Computed values

| Formula | Space group | System | Functional | Remark | Result |
|---|---|---|---|---|---|
| Ga8 Mg1 Ni6 | No. 148 | - | r²SCAN+rVV10 | - | energy of formation -0.4 eV/atom |
| Co3 Ni1 | No. 59 | - | rev-vdW-DF2 | doubtful: it includes the strain energy of another functional's geometry | energy of formation 0.0 eV/atom |
| In3 Mg12 Pd1 | No. 123 | - | r²SCAN | - | density of states within about 0.4 eV of the Fermi level 0.383 states/eV per atom |
| Ge1 Ni1 P3 (010) surface | No. 9 | 10.6 Å thick film | HSE | doubtful: it includes the strain energy of another functional's geometry | surface energy 0.7 J/m2 |